Simulation summary

GGA-PBE gives a slab model of the (100) surface of PdNiGeSi (about 8 Å thick (on the ordered crystal's own axes), with Zr for the outermost Ge) a WF of 3.88 eV.

DFT-LDA gives the (10-11) face of RhCo [R-3m, no. 166] (9.0 Å film) a WF of 5.17 eV.

GGA-PBEsol gives the (010) face of VNbS₄ [Cmmm, no. 65] (12.4 Å film) a WF of 5.36 eV.

r²SCAN predicts that the (10-10) surface of Zr2CN [R-3m] (4.7 Å film) has a WF of 4.15 eV.

revPBE gives the (11-20) face of PtNiCuAl₂ [P3m1, no. 156] (8.1 Å film) a WF of 4.53 eV.

DFT-LDA gives the (11-20) face of AlBNSb [R3m, no. 160] (8.5 Å film) a WF of 4.44 eV.

GGA-PBE predicts that the (100) surface of ZrCuSiAs [P4/nmm] (3.7 Å film) has a WF of 4.68 eV.

PW91 predicts that the (001) face of MnP-type RhGe (6.5 Å film) has a WF of 4.49 eV.

r²SCAN predicts that the (11-20) face of ordered PbS₀.₅Te₀.₅ [R-3m, no. 166] (6.5 Å film) (remark: doubtful) has a WF of 4.38 eV.

GGA-PBE gives the (010) face of Ta₂WCN₂ [Amm2, no. 38] (4.6 Å film) a WF of 4.31 eV.

r2SCAN+D3(BJ) predicts that the (11-20) face of SrSi₂ [R-3m, no. 166] (9.7 Å film) has a WF of 3.21 eV.

GGA-PBE predicts that the (100) face of ordered RuGe₀.₅Si₀.₅ [P2₁, no. 4] (4.8 Å film) has a WF of 4.53 eV.

PBE+D3(BJ) predicts that a freestanding sheet of 4Hb-TaSe₂ [P6₃/mmc, no. 194] (4 layers) (remark: doubtful) has a WF of 5.40 eV.

GGA-PBEsol gives the (11-20) face of Ru₂Ni [P-3m1, no. 164] (3.9 Å film) a WF of 4.45 eV.

r2SCAN+D3(BJ)-ATM gives the (001) face of B-phase VO₂ (18.5 Å film) a WF of 5.05 eV. Experimentally, VO2 (P21/c) has a work function of 4.81 eV.

r2SCAN+D3(BJ) gives the (001) surface of CrB-type CaSi [Cmcm] (5.8 Å film) a WF of 3.57 eV.